Simulation summary

When the Pd–I bond in gas-phase PdI is calculated with ωB97M-V//ωB97X-D3(BJ) (remark: not checked against measurements; includes a large, rough spin-orbit shift), the bond dissociation energy at 0 K is 1.88 eV.
When bond scission in a free Mo(CO)3(PH3) molecule to form Mo(CO)2(PH3) and CO is calculated with PBE0-D3(BJ)//ωB97X-D3(BJ) (remark: not checked against measurements), the bond dissociation energy at 0 K is 2.09 eV.